Computed values

- Ti₂CuSn in P4/mmm: HSE06 hybrid DFT volume per atom 17 Å³/atom
- LiSr₂NS in P4/mmm: GGA-PBEsol enthalpy of formation -1.2 eV per atom
- Mg4ZnO5 in C2/m: GGA-PBEsol ε_s 12
- open-framework Si (Si24): HSE06 hybrid DFT calculated bandgap energy 1.0 eV [observed: band gap 1.35 eV (Si24, quasi-direct)]
- Ti₃InN₂ in P6₃/mmc: HSE06 hybrid DFT (remark: doubtful: it includes the strain energy of another functional's geometry) enthalpy of formation -1.4 eV per atom
- MgZnTe₂ in Pmc2₁, (100)-plane biaxial strain: -2.4%: CHGNet 0.3.0 (machine-learned potential) volume per atom 31 Å³/atom
- Mg₂STe in P3m1, -3% [0001] uniaxial strain: HSE06 hybrid DFT calculated bandgap energy 2.5 eV
- NaPtPS2O2 in Ima2: HSE06 hybrid DFT (remark: doubtful: it includes the strain energy of another functional's geometry) enthalpy of formation -1.2 eV per atom